We ran r²SCAN on r²SCAN+rVV10 geometries on intact adsorbed MeOH on α-quartz SiO2(0001) with 9.7 F per nm² (adsorbed at a surface density of 0.70 × 10¹⁴ per cm²) and found that its shift of the vacuum level by the adsorbate (relative to the adsorbate-free surface) is -0.67 eV.
When intact adsorbed aniline on bare non-crystalline Al2O3 (adsorbed at a surface density of 0.90 × 10¹⁴ per cm²) is calculated with r²SCAN on r²SCAN+rVV10 geometries (remark: one small patch, and a learned potential made the glass), the shift of the vacuum level by the adsorbate (relative to the adsorbate-free surface) is -1.26 eV.
When the adsorbed product of the step O-H* + Ti(OiPr)4 → O-Ti(OiPr)3* + iPrOH on Ge(100)-(2×1) with every dimer capped by one OH and one H, the OH groups aligned on one side of the row (adsorbed at a surface density of 0.78 × 10¹⁴ per cm²) is calculated with r²SCAN on r²SCAN+rVV10 geometries (remark: the product may have lower forms), the shift of the vacuum level by the adsorbate (relative to the adsorbate-free surface) is -0.41 eV.
We ran r²SCAN on r²SCAN+rVV10 geometries on reacted SiMe3(NHSiMe3) (split into C3H10NSi (on Hf) and C3H9Si (on O)) on bare m-HfO2(001) surface (adsorbed at a surface density of 0.95 × 10¹⁴ per cm²) (remark: the surface is metastable, as it has a lower form; other products may be lower) and found that its shift of the vacuum level by the adsorbate (relative to the adsorbate-free surface) is -0.70 eV.